Calculated properties

According to RPBE, the Ni adatom on Ni/Si-terminated L12 Ni3Si(110) (ideal cut, lowest-energy termination) (remark: the same calculation in r2SCAN missed its lab check on pure metals' adatoms; uses lower magnetic states in which it wasn't relaxed) has a migration energy barrier in the [001] direction of 1.05 eV, a sum of formation and migration energies for diffusion along [001], stoichiometric composition at 300 °C of 1.35 eV, a migration barrier across [001] of 1.05 eV and an activation energy for diffusion perpendicular to [001] (formation + migration), stoichiometric crystal at 300 °C of 1.35 eV.
At the HSE06 on r²SCAN geometries level, interstitial Mo (Mo_i) diffusion in TaC (space group Fm-3m) (remark: not checked against measurements; a hybrid on so coarse a k-mesh is unreliable in a metal) shows an activation energy for migration in three dimensions of 0.58 eV.
According to RPBE on r²SCAN geometries, Ru migration by the interstitial mechanism in ZrC (space group Fm-3m) (remark: not checked against measurements) has an activation energy for migration in three dimensions of 0.76 eV and a dissolution energy of Ru at the rate-limiting saddle point (reference: bulk ruthenium) of 8.06 eV.
At the PBEsol level, vacancy-mediated Ti diffusion on the La sublattice in A-La2O3 (path: the lowest for long-range travel within one plane, charge -2) (remark: not checked against measurements) shows a migration energy ΔEm of 2.01 eV, a volume of migration, defined as +∂Em/∂p of 15.1 Å³, a biaxial strain sensitivity of the activation energy for migration, (001) plane, tension positive of -127 meV/%, a smallest signed change in migration barrier per unit tensile strain over all orientations, uniaxial stress along [100] of -110 meV/% and a largest (most positive) strain coefficient of the migration energy among orientations, under uniaxial tension along [100] of 123 meV/%.
According to HSE06, interstitial Ag (Ag_i) diffusion in α-Al2O3 (space group R-3c) (path: the lowest for long-range travel, charge +2) (remark: not checked against measurements) has a migration energy ΔEm of 2.09 eV.
According to optB86b-vdW on r²SCAN geometries, vacancy-mediated migration of W in Re (space group P63/mmc) (replacing rhenium, with a rhenium-site vacancy as its partner) (remark: not checked against measurements) has an activation energy for migration in three dimensions of 1.72 eV, an E_saddle,max (solute hops) − E_min (solute–vacancy pair) of 1.12 eV and a solute–vacancy binding energy (positive = attractive) of 0.09 eV.
According to r²SCAN, Pd on Al's site paired with one Al vacancy in PdAl (space group P213) (remark: this method missed its lab check on diffusion in compounds) has a migration energy ΔEm of 1.17 eV and a sum of defect formation energy and migration barrier, stoichiometric crystal at 300 °C of 4.24 eV.
According to optB86b-vdW on r²SCAN geometries, vacancy-mediated migration of Au in TiN (space group Fm-3m) (replacing nitrogen, with a nitrogen-site vacancy as its partner) (remark: not checked against measurements; activation energies built on it missed their lab check) has an activation energy for migration in three dimensions of 3.44 eV and an E_saddle,max (solute hops) − E_min (solute–vacancy pair) of 2.29 eV.
At the r²SCAN level, silicon-on-zirconium-site plus zirconium monovacancy pair in ZrSi (space group Cmcm) (remark: this method missed its lab check on diffusion in compounds; a lower path may exist) shows a c-axis migration barrier of 2.75 eV, an Ea of diffusion along [001], formation energy included, stoichiometric material at 300 °C of 8.07 eV and a migration barrier along the c axis relative to the lowest metastable state on the path of 2.66 eV.
According to r²SCAN, diffusion of the Sc self-interstitial along the coincidence interface of Al3Sc(111) with Si-terminated 3C-SiC(111) (matched at 4:13 surface cells, rotated by 13.9°, SiC strained by 4.1% and 4.1%) (remark: this method missed its lab check; an idealized interface; the defect's lowest form includes an antisite, and might come apart; a path might leave an antisite behind; may depend on the cell's width) has an energy barrier to migration along [10-1] of 1.92 eV, an energy barrier to migration along [-12-1] of 1.92 eV, an excess migration barrier over bulk for the easiest direction of 1.12 eV and a migration barrier in the easiest direction minus the bulk's, plus the segregation energy of -1.32 eV.
According to r²SCAN, the Ir vacancy on the Ir/Si-terminated (010) surface of MnP-type IrSi (non-reconstructed surface) (remark: this method missed its lab check on pure metals' adatoms; the perfect crystal would probably distort at 0 K; a lower path may exist; this ideal face wouldn't be stable in equilibrium; the crystal distorts easily, so it may depend on the cell) has a migration energy barrier in the [100] direction of 1.13 eV and a migration barrier across [100] of 2.57 eV.
At the r²SCAN level, interstitial W (W_i) diffusion in MoSi2 (space group I4/mmm) (remark: not checked against measurements) shows a migration energy in the (001) plane of 1.48 eV, an activation energy for migration in three dimensions of 2.98 eV, a ΔE (true interstitial − most stable form, on a host atom's site) of 0.10 eV and a migration barrier for purely interstitial diffusion, without occupying a host lattice site of 1.39 eV.
According to r²SCAN, F migration by the interstitial mechanism in wurtzite GaN (space group P63mc) (path: the lowest for long-range travel along one line, charge -1) (remark: not checked against measurements) has a migration energy ΔEm of 1.96 eV.
According to PBEsol on r²SCAN geometries, Mo vacancy (Va_Mo) diffusion in Mo (space group Im-3m) (matrix self-diffusion) (remark: not checked against measurements) has an activation energy for migration in three dimensions of 1.23 eV.
At the r²SCAN level, interstitial Pd (Pd_i) diffusion in 4H-SiC (space group P63mc) (path: the lowest for long-range travel within one plane, charge 0) (remark: not checked against measurements) shows a migration energy ΔEm of 0.83 eV.
At the r²SCAN level, Cu migration by the vacancy mechanism in WC (space group P-6m2) (on W's site, paired with a vacancy of W) (remark: not checked against measurements; activation energies built on it missed their lab check) shows a migration energy in the (001) plane of 3.24 eV, an upper bound on the migration barrier for three-dimensional diffusion of 4.33 eV and an E_saddle,max (solute hops) − E_min (solute–vacancy pair) of 1.64 eV.
At the RPBE level, vacancy-mediated Ru diffusion on the Al sublattice in Al (path: the lowest for long-range travel) shows a migration energy ΔEm of 1.71 eV.
According to r²SCAN, the W adatom on bcc W(110) (ideal cut) (remark: this method missed its lab check) has a migration energy barrier in the [001] direction of 0.96 eV, a defect formation energy plus migration barrier in the [001] direction of 2.27 eV, a migration barrier across [001] of 0.96 eV and a Q (E_form + E_mig, diffusion ⊥ [001]) of 2.27 eV.
At the r²SCAN level, the Os vacancy on Al-terminated CsCl-type OsAl(111) (ideal cut, lowest-energy termination) (remark: this method missed its lab check on pure metals' adatoms; may depend on the cell's size; uses lower magnetic states in which it wasn't relaxed; this ideal face wouldn't be stable in equilibrium) shows a migration activation energy of 2.12 eV.
At the PBEsol level, diffusion of the Ni vacancy along the coincidence interface of Si-terminated NiSi2(111) with Si-terminated 3C-SiC(111) (domain-matched at 9:13 surface unit cells, 13.9° twist, SiC carrying strains of 2.9% and 2.9%) (remark: the same calculation in r2SCAN missed its lab check; an idealized interface) shows an energy barrier to migration along [-101] of 1.72 eV, an energy barrier to migration along [1-21] of 1.72 eV, an excess migration barrier over bulk for the easiest direction of -0.42 eV and a migration barrier in the easiest direction minus the bulk's, plus the segregation energy of -0.92 eV.
According to PBEsol, Sb migration by the vacancy mechanism in CuAu-I ordered InGaAs2 (space group P-4m2) (an ordered alloy, path: the lowest for long-range travel, on As's site, paired with a vacancy of As, charge +1) (remark: not checked against measurements) has a migration energy ΔEm of 2.20 eV.
At the r²SCAN level, Hf migration by the vacancy mechanism in Ru (space group P63/mmc) (on Ru's site, paired with a vacancy of Ru) (remark: not checked against measurements) shows an activation energy for migration in three dimensions of 2.28 eV, an E_saddle,max (solute hops) − E_min (solute–vacancy pair) of 0.65 eV and a solute–vacancy binding energy (positive = attractive) of 0.35 eV.
At the PBEsol level, the Si vacancy on Si-terminated C49 ZrSi2(130) (ideal cut, lowest-energy termination) (remark: the same calculation in r2SCAN missed its lab check on pure metals' adatoms; a lower path may exist; this ideal face wouldn't be stable in equilibrium) shows a migration barrier across [001] of 2.07 eV.
According to r²SCAN, the Cu adatom on the Al-terminated (11-1) surface of C2/m CuAl (most favorable surface distortion found within the unreconstructed surface's cell, bulk β = 125°) (remark: this method missed its lab check on pure metals' adatoms; another, rearranged cut of this plane is lower; this form of the face wouldn't be stable in equilibrium) has a migration energy barrier in the [1-10] direction of 1.01 eV, a sum of formation and migration energies for diffusion along [1-10], stoichiometric composition at 300 °C of 1.41 eV, a migration barrier across [1-10] of 1.10 eV and an activation energy for diffusion perpendicular to [1-10] (formation + migration), stoichiometric crystal at 300 °C of 1.50 eV.